Compound  Space group  System  Functional  Remark  Result
ScNaRb<sub>2</sub>Br<sub>6</sub>  I4/m, tetragonal  Te<sub>Br</sub> (2-fold site), sublattice concentration 1/30  PBEsol  -  net spin magnetic moment per cell 1 Bohr magnetons; highest spin magnetic moment among all atomic sites 0.487 Bohr magnetons
willemite-II Si3N4  I-43d  C substituting for N, 1 in 16  LDA  -  net spin magnetic moment per cell 1 Bohr magnetons; highest spin magnetic moment among all atomic sites 0.216 Bohr magnetons
In<sub>3</sub>Sc<sub>2</sub>N<sub>5</sub>  R3m, rhombohedral  V<sub>In</sub>[0] (site 1 of 3), calculated in a cell of 30 atoms  r2SCAN  -  net spin magnetic moment per cell 3 Bohr magnetons; highest spin magnetic moment among all atomic sites 0.790 Bohr magnetons
MgZnSe2  Cm  neutral Mg vacancy (site 2 of 4), 32-atom cell  r²SCAN+D4  -  net spin magnetic moment per cell 2 Bohr magnetons; highest spin magnetic moment among all atomic sites 0.331 Bohr magnetons
Ni<sub>7</sub>Mo  Fm-3m, cubic  Mo<sub>Ni</sub>[0] (next to 12 Ni), calculated in a cell of 32 atoms  r2SCAN  doubtful  net spin magnetic moment per cell 7.291 Bohr magnetons
Ga<sub>8</sub>Te<sub>3</sub>Se<sub>4</sub>S  P1, triclinic  Bi<sub>Se</sub> (site 3 of 4), sublattice concentration 1/8  rVV10  doubtful  net spin magnetic moment per cell 0.394 Bohr magnetons; highest spin magnetic moment among all atomic sites 0.092 Bohr magnetons
cesium hydrosulfide  I4/m, tetragonal  Bi<sub>S</sub>, sublattice concentration 1/8  LMBJ  -  net spin magnetic moment per cell 1 Bohr magnetons; highest spin magnetic moment among all atomic sites 0.419 Bohr magnetons
ZnTe  F-43m  Sc substituting for Zn, 1 in 16  PBEsol  -  net spin magnetic moment per cell 0.924 Bohr magnetons; highest spin magnetic moment among all atomic sites 0.505 Bohr magnetons
Ti<sub>2</sub>SrO<sub>5</sub>  C2, monoclinic  V<sub>Ti</sub>[0] (site 3 of 3), calculated in a cell of 48 atoms  PBEsol  doubtful: two programs disagree under PBEsol  net spin magnetic moment per cell 4 Bohr magnetons
WFeBa<sub>2</sub>O<sub>6</sub> double perovskite  Fm-3m, cubic  Au<sub>Fe</sub>, sublattice concentration 1/4  r2SCAN  -  net spin magnetic moment per cell 12.67 Bohr magnetons; highest spin magnetic moment among all atomic sites 3.809 Bohr magnetons
AgCNS  Pnnm, orthorhombic  Cd<sub>Ag</sub>, sublattice concentration 1/8  PBEsol  doubtful: the moment doesn't fit the electron count, so bands are partly filled on this k-mesh  net spin magnetic moment per cell 0.776 Bohr magnetons; highest spin magnetic moment among all atomic sites 0.136 Bohr magnetons
SnCuRhTi  F-43m, cubic  Ti<sub>Cu</sub>[0], calculated in a cell of 32 atoms  vdW-DF2  doubtful: the moment doesn't fit the electron count, so bands are partly filled on this k-mesh  net spin magnetic moment per cell 1.912 Bohr magnetons; highest spin magnetic moment among all atomic sites 0.918 Bohr magnetons
NaLiSiH6  P312  neutral Li vacancy, 72-atom cell  MS2  -  net spin magnetic moment per cell 1 Bohr magnetons; highest spin magnetic moment among all atomic sites 0.041 Bohr magnetons
zinc-blende beryllium telluride  -  Co<sub>Be</sub>, sublattice concentration 1/16  r²SCAN+rVV10  -  net spin magnetic moment per cell 3 Bohr magnetons; highest spin magnetic moment among all atomic sites 2.317 Bohr magnetons
WZn<sub>2</sub>CuO<sub>6</sub>  P1, triclinic  V<sub>O</sub>[0] (site 5 of 6), calculated in a cell of 30 atoms  PBEsol  -  net spin magnetic moment per cell 1 Bohr magnetons; highest spin magnetic moment among all atomic sites 0.427 Bohr magnetons
chalcopyrite zinc silicon phosphide  -  Ru<sub>Zn</sub>, 6.25% Ru-doped  SCAN+rVV10  -  net spin magnetic moment per cell 1.999 Bohr magnetons; highest spin magnetic moment among all atomic sites 0.930 Bohr magnetons